Computed values

transition-state theory on rev-vdW-DF2//r2SCAN+rVV10 predicts that the reaction [C5H7O2]* + Ru(C6H6)(chd) → [C5H7O2]Ru(C6H6)* + chd (Ru(C6H6)(chd) = (benzene)(1,3-cyclohexadiene)ruthenium) at a full inhibitor layer of acetylacetone (enol) (bound by Hacac → C5H7O2* + ½ H2; 2.5 per nm²) on bare Ru(0001) (1.57 nm² cell, gas at 10 Pa) (remark: not checked against measurements; from a constrained structure, not a true saddle; with estimated vibrations) has a log10 of the first-order rate constant for reaction of the adsorbed species, in s⁻¹, at 250 °C of -15.5.

transition-state theory on HSE06-D3(BJ)//r2SCAN+rVV10 gives the reaction Mo(CO)6 → MoC6O6(NH2)* (in which the surface's Si-N bond parts, with what it took from the surface in brackets) at a full inhibitor layer of acetic acid (bound by AcOH + NH2* → C2H3O2* + NH3; 4.3 per nm²) on amorphous Si3N4 with 4.3 NH2 and 4.3 NH per 100 Å² of surface (1.16 nm² cell, gas at 10 Pa) (remark: not checked against measurements; its edge-sharing tetrahedra may be unusually reactive; one patch of a glass that a learned potential made; the slab has a lower form; with estimated vibrations) a log10 of the first-order rate constant for reaction of the adsorbed species, in s⁻¹, at 250 °C of -3.9.

transition-state theory on HSE06-D3(BJ)//r2SCAN+rVV10 predicts that the reaction Ru(tmm)(CO)3 → Ru(tmm)(CO)2* + CO (Ru(tmm)(CO)3 = tricarbonyl(trimethylenemethane)ruthenium) at a full inhibitor layer of methanesulfonic acid (bound by MeSO3H + OH* → CH3SO3* + H2O; 3.4 per nm²) on non-crystalline SiO2 with 4.1 surface OH groups per square nanometer (1.45 nm² cell, gas at 10 Pa) (remark: not checked against measurements; from a constrained structure, not a true saddle; one patch of a glass that a learned potential made; the constraint may raise the top; the slab has a lower form; with estimated vibrations) has a log10 of the first-order rate constant for reaction of the adsorbed species, in s⁻¹, at 250 °C of -19.8.

transition-state theory on rev-vdW-DF2//r2SCAN+rVV10 gives the reaction HfCl4 → HfCl3* + Cl* at a full inhibitor layer of benzenethiol (bound by PhSH + OH* → C6H5S* + H2O; 4.2 per nm²), less one molecule per cell, on non-crystalline HfO2 with 6.7 surface OH groups per square nanometer (1.19 nm² cell, gas at 10 Pa) (remark: not checked against measurements; one patch of a glass that a learned potential made; the top may be a constrained point on the way into the layer; with estimated vibrations) a log10 of the first-order rate constant for reaction of the adsorbed species, in s⁻¹, at 250 °C of 4.9.

transition-state theory on HSE06-D3(BJ)//r2SCAN+rVV10 gives the reaction O-[C3H9Si]* + MoOF4 → O-MoOF3* + [C3H9Si]F at a full inhibitor layer of (dimethylamino)trimethylsilane (bound by SiMe3(NMe2) + H* → SiC3H9* + C2H7N; 2.7 per nm²) on amorphous Al2O3 with 7.2 OH per nm² (1.11 nm² cell, gas at 10 Pa) (remark: not checked against measurements; an unconfirmed saddle; one patch of a glass that a learned potential made; the slab has a lower form; with estimated vibrations) a log10 of the first-order rate constant for reaction of the adsorbed species, in s⁻¹, at 400 °C of 3.3.

transition-state theory on optB88-vdW//r2SCAN+rVV10 gives the reaction O-H* + Ru(chd)(CO)3 → O-Ru(CO)3(chd·H)* (Ru(chd)(CO)3 = tricarbonyl(1,3-cyclohexadiene)ruthenium) on TiN(111) capped by 1 ML O in the next-layer N positions, with one in three O bearing H (0.93 nm² cell, gas at 10 Pa) (remark: r2SCAN+rVV10 missed its lab check on sticking probabilities; with estimated vibrations) a log10 of the first-order rate constant for reaction of the adsorbed species, in s⁻¹, at 250 °C of -5.2.